| Formula | Space group | Theory | Abbe number Vd |
|---|---|---|---|
| C16H20N2O8 | P-1 | r2SCAN+rVV10 shifted to the HSE06 gap | 3.4 |
| gold(II) fluoride (AuF2) | Immm | r2SCAN+rVV10 shifted to the HSE06 gap | 3.1 |
| C19H15ClN2O | P-1 | r2SCAN+rVV10 shifted to the HSE06 gap | 6.9 |
| C15H8BrNS2 | P-1 | r2SCAN+rVV10 shifted to the HSE06 gap | 7.6 |
| C18H11IN2O | P-1 | r2SCAN+rVV10 shifted to the HSE06 gap | 5.3 |
| C7H9N3O4 | P-1 | r2SCAN+rVV10 shifted to the HSE06 gap | 6.6 |
| LiCl5 | Cm | r2SCAN+rVV10 shifted to the HSE06 gap | 15 |
| CaCu2O3 | Pmmn | r2SCAN shifted to the HSE06 gap | 9.0 |
| C9H11N3O2S | P-1 | r2SCAN+rVV10 shifted to the HSE06 gap | 7.9 |
| C17H11Cl2N3O | P-1 | r2SCAN+rVV10 shifted to the HSE06 gap | 8.4 |
| V2OF4 | C2/c | r2SCAN+U shifted to the HSE06 gap | 3.8 |
| C7H10I2N2OSe | P-1 | r2SCAN+rVV10 shifted to the HSE06 gap | 8.1 |